Simulation summary

Ru3Nb5 [#123], (110) surface plane, 4.5 Å film
functional: DFT-HSE06
density of states within about 0.2 eV of the Fermi level: 0.805 states/eV per atom

BiInS2 [#11]
functional: DFT-r2SCAN
density of states within about 0.2 eV of the Fermi level: 0.142 states/eV per atom

Ag6Cu [R-3m]
functional: DFT-r2SCAN
density of states within about 0.2 eV of the Fermi level: 0.259 states/eV per atom

CuAu5, (100) thin film, about 10 Å thick, with Li for the outermost Au
functional: WC
remark: doubtful
density of states within about 0.2 eV of the Fermi level: 0.282 states/eV per atom

YRhAu2 [I-4m2], (100) surface, 12.5 Å film
functional: DFT-r2SCAN
density of states within about 0.2 eV of the Fermi level: 0.393 states/eV per atom

AlMn2Si [#123]
functional: DFT (LDA)
density of states within about 0.2 eV of the Fermi level: 0.852 states/eV per atom
mean Fermi velocity: 2.900 10⁵ m/s
spin polarisation near the Fermi level: -77.67 %
largest spin moment on one atom: 1.347 μB

AlGa2Y6 [#189]
functional: DFT-r2SCAN
density of states within about 0.2 eV of the Fermi level: 1.266 states/eV per atom

AlW [#129], (100) surface plane, 13.0 Å film
functional: SOGGA
density of states within about 0.2 eV of the Fermi level: 0.538 states/eV per atom

AlCu3 [#156], (11-20) surface plane, 6.6 Å film
functional: DFT-r2SCAN
density of states within about 0.2 eV of the Fermi level: 0.233 states/eV per atom

Pd3Rh2 [#166]
functional: mBEEF
density of states within about 0.2 eV of the Fermi level: 1.561 states/eV per atom

Zn2Au2Pd [#166], (0001) surface plane, 9.5 Å film
functional: DFT-r2SCAN
remark: doubtful
density of states within about 0.2 eV of the Fermi level: 0.235 states/eV per atom

NaCl-type NpAs, (001) surface plane, 14.3 Å film
functional: DFT-r2SCAN
remark: doubtful: the cell isn't fully relaxed
density of states within about 0.2 eV of the Fermi level: 0.819 states/eV per atom
spin polarisation near the Fermi level: 84.73 %
largest spin moment on one atom: 3.659 μB